DFT results

HSE06 hybrid DFT predicts that Hf2TiMo9 (space group Immm) has a N(E) within ~0.4 eV of EF of 0.503 states/eV per atom. DFT (PBEsol) predicts that Si2CGe (space group Cm) (-0.75% (001) biaxial strain) has a N(E) within ~0.4 eV of EF of 0.163 states/eV per atom, an energy relative to the unstrained structure of 1.210 meV atom⁻¹ and an average of the two in-plane principal stresses (tension taken as positive) of -1.572 GPa. DFT-LDA gives ordered YSi1.25Ge0.75 (space group C2) a N(E) within ~0.4 eV of EF of 0.380 states/eV per atom. r2SCAN-L gives Hf2CN (space group Pmm2) a N(E) within ~0.4 eV of EF of 0.199 states/eV per atom. SCAN+rVV10 gives HfSn2PtTe8 (space group P2/m) a N(E) within ~0.4 eV of EF of 0.378 states/eV per atom. HSE06 hybrid DFT predicts that Ti6C5S (space group C2/m) has a N(E) within ~0.4 eV of EF of 0.219 states/eV per atom. DFT (PBEsol) predicts that MnAu8Cu2 (space group C2/m) (+1.5% biaxial strain in the (100) plane, other dimensions held) has a N(E) within ~0.4 eV of EF of 0.326 states/eV per atom, a spin polarization ratio near the Fermi energy of -7.36 %, a max. atomic spin moment ms of 4.079 μ_B, an energy relative to the unstrained structure of 7.453 meV atom⁻¹ and an average of the two in-plane principal stresses (tension taken as positive) of 4.826 GPa. GAM gives Zn2SbTi3O8 (space group R-3m) (+1% biaxial strain in the (10-10) plane) a N(E) within ~0.4 eV of EF of 0.385 states/eV per atom. r2SCAN meta-GGA gives ordered In0.5Ga0.5As (space group P4/mmm) a N(E) within ~0.4 eV of EF of 0.527 states/eV per atom. LDA (VWN) gives V3Pd7 (space group C2/m) (ISPIN = 1) a N(E) within ~0.4 eV of EF of 1.178 states/eV per atom. r2SCAN meta-GGA predicts that Zr6MnAu (space group Pmmm) has a N(E) within ~0.4 eV of EF of 0.949 states/eV per atom and an energy relative to the I4/mmm ordering of -42.55 meV atom⁻¹. DFT (PBEsol) gives La2IrO5 (space group I4/m) (under biaxial strain of +1.6% in the (100) plane, other dimensions fixed) a N(E) within ~0.4 eV of EF of 0.601 states/eV per atom, an energy relative to the unstrained structure of 6.732 meV atom⁻¹ and an average of the two in-plane principal stresses (tension taken as positive) of 4.730 GPa. HSE06 hybrid DFT gives YbRuSe3 (space group Pnma) (remark: doubtful: the cells may be in different spin or electronic states, so their differences needn't come from the stated change) a N(E) within ~0.4 eV of EF of 0.788 states/eV per atom. r2SCAN meta-GGA gives Ni2CoAuSe8 (space group C2/m) a N(E) within ~0.4 eV of EF of 0.421 states/eV per atom. DFT-LDA predicts that Zn2SnAs3 (space group Cm) (Cm ordering) has a N(E) within ~0.4 eV of EF of 0.370 states/eV per atom. DFT (PBEsol) predicts that Ta2TiNb12 (space group I4/m) (-1.5% axial strain in the [001] direction) has a N(E) within ~0.4 eV of EF of 1.400 states/eV per atom, an energy relative to the unstrained structure of 1.998 meV atom⁻¹ and a uniaxial normal stress (compression negative) of -2.453 GPa.